{"formula": "Ti3AgN", "sg": "Pm-3m", "xc": "DFT-r2SCAN", "field gradient Vzz (Ti) [×10²¹ V/m²]": -7.72, "field gradient's asymmetry (Ti)": 0.01, "quadrupole coupling size (Ti) [MHz]": 46.1, "highest NQR line (Ti) [MHz]": 9.88, "field gradient Vzz (Ag) [×10²¹ V/m²]": -0.35, "field gradient's asymmetry (Ag)": 0.00}